DFT results

According to PBEsol, interstitial Ar in diamond cubic Si (space group Fd-3m) (neutral) has an on-site force constant of Ar (in any direction) of 10.0 eV/Å².